First-principles data

With rev-vdW-DF2//r²SCAN+rVV10, we obtain for the etch step (*Ge)Ge(OH)3 + H2O(g) + NH3(g) → *GeH + Ge(OH)4(g) + NH3(g) (H2O breaking the last Ge-Ge back bond, with NH3 as the proton's relay; once the site has reacted with 2 H2O) on Ge(100)-(2×1), with one H on each dimer atom (1.28 nm² cell) (remark: not checked against measurements) a co-adsorption energy of both molecules before reaction (negative if bound) of -1.04 eV.
With r²SCAN+rVV10, we obtain for the etch step (*NH)2(*O)SiF + HF(g) + NH3(g) → (*NH)(*O)SiF2 + *NH2 + NH3(g) (HF breaking the Si-N back bond, with NH3 as the proton's relay) on non-crystalline Si$_2$N$_2$O with functional groups at areal densities of 1.7 nm⁻² (NH$_2$), 3.4 nm⁻² (OH) and 3.4 nm⁻² (NH) (at the Si that starts bonded to F at 1.59, O at 1.64, N at 1.69 and N at 1.71 Å, whose 1.71 Å bond breaks, 1.18 nm² cell) (remark: not checked against measurements; a proton is already shared or passed in the adsorbed state; one patch of a glass that a learned potential made; one site of one small amorphous model; the surface is metastable, as it has a lower form) a co-adsorption energy of both molecules before reaction (negative if bound) of -1.63 eV.
Calculations on the etch step (*N)2(*NH)SiCl + HF(g) + H2O(g) → (*N)2SiClF···*NH2 + H2O(g) (HF adding across the Si-N back bond (to *NH), with H2O as the proton's relay) on β-Si$_3$N$_4$(0001) with NH$_2$ and NH coverages of 6.0 and 6.0 nm⁻² (1.50 nm² cell) with HSE06-D3(BJ)//r²SCAN+rVV10 with a CCSD(T) cluster correction (remark: not checked against measurements) yield a co-adsorption energy of both molecules before reaction (negative if bound) of -1.31 eV and a reaction energy (from the separated reactants to the adsorbed products, before desorption) of 0.25 eV.
Calculations on the etch step (*O)2SiF2 + HCl(g) + NH3(g) → (*O)SiClF2 + *OH + NH3(g) (HCl breaking the Si-O back bond, with NH3 as the proton's relay; once the site has reacted with 1 HF) on α-cristobalite SiO2(101) with 4.9 single silanols per nm² (1.63 nm² cell) with HSE06-D3(BJ)//r²SCAN+rVV10 with a CCSD(T) cluster correction (remark: not checked against measurements; a proton is already shared or passed in the adsorbed state) yield a co-adsorption energy of both molecules before reaction (negative if bound) of -1.72 eV.